Simulation summary

Task: estimate the ωB97M-V//ωB97X-D3(BJ) result for gaseous PFBr2 (name: dibromofluorophosphine).
Answer: vertical IP 10.28 eV

Q: What does harmonic transition-state theory on RPBE//rev-vdW-DF2 give for the surface reaction AlH(CH3)2I_ads → AlH(CH3)I_ads + CH3_ads on Al3Ta(110), Al termination?
A: The log10 of the rate constant of the forward reaction in s⁻¹ at 200 °C is 0.7, the log10 of the rate constant of the forward reaction in s⁻¹ at 300 °C is 2.6, the log10 of the rate constant of the forward reaction in s⁻¹ at 400 °C is 4.0 and the log10 kb (s⁻¹ per site, unit coverages) at 300 °C is 0.0.